W2Mo2Se7Te (Pm), neutral Mo vacancy (next to 5 Se and 1 Te), 24-atom cell, from the pure elements by PBE (remark: doubtful: it includes the strain energy of another functional's geometry) => defect formation energy 4.71 eV
Al5Ni2 (No. 194), neutral Al vacancy defect (VAl) (next to 6 Al and 6 Ni), Ni-rich case, periodic cell with 28 atoms by r2SCAN => defect formation energy 0.37 eV
GeSb2Se2Te2, neutral Ge-on-Se antisite (next to 3 Sb) in a sheet, 28-atom cell, from the pure elements by PET-OMAD-S (machine-learned potential) => defect formation energy 1.16 eV
V5Si3 (P63/mcm), neutral Si vacancy, 32-atom cell, V-rich by PBE => defect formation energy 2.11 eV